{"formula": "glassy InGaZnO4", "case": "O atom (bonded to 1 In and 2 Ga; 2.89 Å from the defect) at interstitial H (charge -1; as a hydroxyl; nearest metals Ga at 2.5 Å, Ga at 2.7 Å, In at 2.8 Å, Ga at 3.2 Å and Zn at 3.2 Å)", "xc": "r²SCAN", "remark": "such values missed their lab check; a learned potential made the glass; it may ionize in a larger cell; metals trap two of the electrons, and in HSE06 such forms are almost never as stable as charge +1; includes a lasting rearrangement of the glass", "C_Q(¹⁷O) [MHz]": 6.01, "asymmetry η_Q of the quadrupole coupling tensor": 0.22}
{"formula": "amorphous 5:1:6 indium-gallium-zinc oxide", "case": "O atom (bonded to 1 In and 3 Zn; 3.07 Å from the defect) at interstitial H (charge +1; as a hydroxyl; nearest metals Zn at 2.2 Å, Zn at 2.5 Å, In at 2.6 Å, In at 2.7 Å and Ga at 2.9 Å)", "xc": "r²SCAN", "remark": "such values missed their lab check; a learned potential made the glass", "C_Q(¹⁷O) [MHz]": 3.41, "asymmetry η_Q of the quadrupole coupling tensor": 0.36}
{"formula": "a-InZnO (In:Zn = 1:3)", "case": "O atom (bonded to 4 Zn; 3.45 Å from the defect) at an O vacancy holding one H (charge -1; as H on metal; the missing O was bonded to 1 In and 3 Zn; nearest metals Zn at 1.9 Å, Zn at 2.0 Å, Zn at 2.1 Å, In at 2.1 Å and Zn at 3.0 Å)", "xc": "r²SCAN", "remark": "such values missed their lab check; a learned potential made the glass; it may ionize in a larger cell; metals trap two of the electrons, and in HSE06 such forms are almost never as stable as charge +1", "C_Q(¹⁷O) [MHz]": 2.36, "asymmetry η_Q of the quadrupole coupling tensor": 0.47}
{"formula": "amorphous 3:1:2 indium-gallium-zinc oxide", "case": "O atom (bonded to 1 Ga and 3 Zn at 1.85 to 2.08 Å), defect-free, quenched sample 3", "xc": "LAK on r2SCAN geometries", "remark": "such values missed their lab check; a learned potential made the glass", "C_Q(¹⁷O) [MHz]": 1.88}
{"formula": "amorphous In-Ga-Zn oxide (In:Ga:Zn = 5:1:3)", "case": "O atom (bonded to 2 In and 2 Ga at 1.86 to 2.20 Å), defect-free, quenched sample 3", "xc": "HSE06 on r2SCAN geometries", "remark": "such values missed their lab check; a learned potential made the glass; the sign means little, as η is near 1", "C_Q(¹⁷O) [MHz]": 2.53}
{"formula": "a-InGaO (In:Ga = 1:2)", "case": "O atom (bonded to 1 In and 2 Ga at 1.85 to 2.16 Å), defect-free, quenched sample 1", "xc": "LAK on r2SCAN geometries", "remark": "such values missed their lab check; a learned potential made the glass", "C_Q(¹⁷O) [MHz]": 5.57}
{"formula": "a-InGaO (In:Ga = 1:1)", "case": "O atom (bonded to 2 In and 1 Ga at 1.86 to 2.17 Å), defect-free, quenched sample 2", "xc": "r²SCAN", "remark": "such values missed their lab check; a learned potential made the glass", "C_Q(¹⁷O) [MHz]": 5.48, "asymmetry η_Q of the quadrupole coupling tensor": 0.07}
{"formula": "amorphous 4:1:1 indium-gallium-zinc oxide", "case": "O atom (bonded to 3 In and 1 Ga; 3.38 Å from the defect) at an O vacancy holding two H (charge 0; as two H on metals; the missing O was bonded to 3 In and 1 Zn; nearest metals In at 2.1 Å, In at 2.1 Å, In at 2.1 Å, In at 3.3 Å and In at 3.8 Å)", "xc": "r²SCAN", "remark": "such values missed their lab check; a learned potential made the glass; includes a lasting rearrangement of the glass", "C_Q(¹⁷O) [MHz]": -1.89, "asymmetry η_Q of the quadrupole coupling tensor": 0.53}
{"formula": "amorphous 2:1:1 indium-gallium-zinc oxide", "case": "O atom (bonded to 3 In and 1 Ga at 1.87 to 2.53 Å), defect-free, quenched sample 2", "xc": "LAK on r2SCAN geometries", "remark": "such values missed their lab check; a learned potential made the glass", "C_Q(¹⁷O) [MHz]": 2.35}